Simulation summary

| crystal | space group | functional | energy relative to the composition-weighted average of In₅AlAs₆ and In₅AlP₆ in their R3 forms [meV per atom] |
|---|---|---|---|
| In₅AlAsP₅ | No. 146 | HSE06 | 2.920 |